WTeS (C2/m), two-dimensional crystal, 2-layer-thick film
functional: vdW-DF2
calculated smallest direct gap: 1.102 eV

Au3Bi (Pmmn)
functional: MS2
remark: doubtful: it includes the strain energy of another functional's geometry
energy of formation: 0.03 eV/atom

rutile VO2, (001) facet, film thickness 7.1 Å
functional: RPBE
work function: 4.74 eV
experimental value: VO2 (P21/c): work function = 4.81 eV

IrPtSi2 (Pmc21), (010) surface, 12.0 Å film
functional: optB88-vdW
remark: doubtful: it includes the strain energy of another functional's geometry
surface energy: 2.33 J/m2

Cr (Im-3m), (111) surface, 9.9 Å film
functional: PET-OMat-S (machine-learned potential)
surface energy: 3.57 J/m2
experimental value: Cr (Im-3m): mean surface energy = 2.3 J/m² (solid at melting point)

Co-Cu-Sn compound CoCuSn2 (P-3m1), (10-10) facet, film thickness 6.9 Å
functional: PBEsol
density of states within about 0.2 eV of the Fermi level: 0.662 states/eV per atom

Ga2TeSe (P3m1)
functional: PBE+D3(BJ)
mean electron mass: 0.09 m_e

Ni2GeSi, thin film exposing the (001) face, thickness ≈ 12 Å, indices referred to the ordered cell, Ti substituted for the outermost Ge
functional: PBE
work function: 3.83 eV

bismuth antimonide (BiSb), thin film exposing the (11-20) face, ~9 Å thick, outermost Sb replaced by As
functional: PBE
calculated smallest direct gap: 0.272 eV

Mg2Pb (Fm-3m)
functional: PW91
remark: doubtful
density of states within about 0.2 eV of the Fermi level: 0.104 states/eV per atom

indium gallium antimonide (InGaSb2) (P3m1), (11-20) facet, film thickness 8.9 Å
functional: RPBE
ionization energy: 4.66 eV

titanium cobalt silicide (TiCoSi) (P31m)
functional: PBEsol
lattice constant a: 5.955 Å
lattice constant c: 3.682 Å